{"formula": "BaSnO2Se", "sg": "P4/mmm", "xc": "DFT (PBE)", "V/N [Å³/atom]": 20.0}
{"formula": "HfSnS2Se2", "case": "sheet", "xc": "DFT-LDA", "remark": "doubtful", "work function Φ [eV]": 6.19}
{"formula": "Sn4SiGe3", "sg": "P3m1", "case": "+3% biaxial strain in the (0001) plane", "xc": "DFT (PBEsol)", "V/N [Å³/atom]": 29.4}
{"formula": "potassium hexafluorogermanate", "sg": "P-3m1", "case": "+0.75% uniaxial strain parallel to [0001]", "xc": "DFT (PBEsol)", "remark": "doubtful", "hole effective mass m_h* harmonically averaged over directions [m_e]": 6.496}